DFT results

Q: What does CHGNet 0.3.0 (machine-learned potential) give for hexagonal-diamond Ge in P63/mmc?
A: The bulk modulus is 52 GPa.
In experiments on Ge (4-coordinated, Fd-3m), the bulk modulus is 75 GPa.

Q: What does GGA-PBEsol give for PbB2Te4 in I422?
A: The bulk modulus is 38 GPa.